PBEsol gives tetragonal MgAgBi [P4/nmm] an elastic constant C33 of 82.06 GPa, an elastic constant C44 of 4.82 GPa, a Poisson's ratio (Hill) of 0.413, an isotropic aggregate VP of 2.883 km s⁻¹, a shear sound speed (polycrystalline) of 1.110 km s⁻¹ and a θD^el of 131.7 K.